compound	space group	theory	occupation n_3p per S atom	VBM-referenced center of mass of the occupied S 3p partial DOS [eV]
Ag2Sc2PuS6	C2/m	r2SCAN	4.7	-2.45